When the Σ5(310) CSL boundary of W (cell enlarged 2-fold) hosting O in interstitial cavity 1 is calculated with PET-MAD (a learned potential), the ΔE$_{seg}$ per defect is -2.41 eV and the excess volume per unit area is 0.356 Å. When the Σ5(310) CSL boundary of Cu (cell enlarged 2-fold) hosting S in interstitial cavity 1 is calculated with PET-MAD (a learned potential, grain ang: 18, relaxed ang: 12), the ΔE$_{seg}$ per defect is -0.52 eV, the grain boundary excess energy is 0.747 J m⁻² and the excess volume per unit area is 0.571 Å. We ran PET-MAD (a learned potential) on a Σ11(332) Cu GB with C inserted interstitially at position 1 and found that its ΔE$_{seg}$ per defect is -0.42 eV and its excess volume per unit area is 0.313 Å. When a Σ17(334) grain boundary in Mo with S in hole 3 is calculated with r2SCAN, the ΔE$_{seg}$ per defect is -2.66 eV, the grain boundary excess energy is 0.57 J m⁻², the excess volume per unit area is 0.523 Å and the specific resistance γ$_R$ is 0.8315 fΩ m². When a (10-13) grain boundary in ruthenium with carbon occupying interstice 1 and replacing the host atom at the compressed site is calculated with PET-MAD (a learned potential), the ΔE$_{seg}$ per defect is 0.0544 eV and the excess volume per unit area is 0.811 Å. When the P-doped Ir Σ3(111) GB (substitution at the open site) is calculated with PET-MAD (a learned potential), the ΔE$_{seg}$ per defect is -0.522 eV, the grain boundary excess energy is -1.24 J m⁻² and the excess volume per unit area is 1.60 Å. We ran PET-MAD (a learned potential, grain ang: 20, relaxed ang: 14) on a Σ3(112) grain boundary in Mo with C in hole 1 and found that its ΔE$_{seg}$ per defect is -1.34 eV, its grain boundary excess energy is -1.17 J m⁻² and its excess volume per unit area is 0.459 Å. We ran PET-MAD (a learned potential) on a Σ5(310) boundary in Cu with O segregated interstitially at both position 1 and position 2 and found that its ΔE$_{seg}$ per defect is -1.19 eV, its grain boundary excess energy is -0.949 J m⁻² and its excess volume per unit area is 1.10 Å. When a Ru (10-14) grain boundary with C at interstitial site 3 and substitutional S at the tight site is calculated with PET-MAD (a learned potential), the ΔE$_{seg}$ per defect is -1.23 eV, the grain boundary excess energy is 0.124 J m⁻² and the excess volume per unit area is 0.694 Å. We ran PET-MAD (a learned potential) on a Σ11(332) grain boundary in Cu, second form, with C in hole 1 and C for its roomy atom and S for its tight atom and found that its ΔE$_{seg}$ per defect is -0.854 eV, its grain boundary excess energy is -0.509 J m⁻² and its excess volume per unit area is 1.20 Å. When a Σ9(114) grain boundary in Mo with O at interstitial site 1 and O substituted at the tight site is calculated with PET-MAD (a learned potential), the ΔE$_{seg}$ per defect is -2.42 eV, the grain boundary excess energy is -1.83 J m⁻² and the excess volume per unit area is 0.844 Å. We ran r2SCAN (relaxing) on the Ru(11-22) GB with S_Ru at the compressed site and found that its ΔE$_{seg}$ per defect is -0.347 eV, its excess volume per unit area is 0.814 Å and its specific resistance γ$_R$ is 0.8666 fΩ m². We ran PET-MAD (a learned potential) on a Σ3 twist (110) grain boundary in Cu, second form, with its roomy atom taken out and its tight atom taken out, in a 2-fold cell and found that its ΔE$_{seg}$ per defect is -0.369 eV, its grain boundary excess energy is 1.27 J m⁻² and its excess volume per unit area is 0.415 Å. When a Σ5(310) grain boundary in Mo with its tight atom taken out, in a 3-fold cell is calculated with r2SCAN, the ΔE$_{seg}$ per defect is -0.542 eV, the grain boundary excess energy is 2.68 J m⁻², the excess volume per unit area is 0.449 Å and the specific resistance γ$_R$ is 0.8691 fΩ m².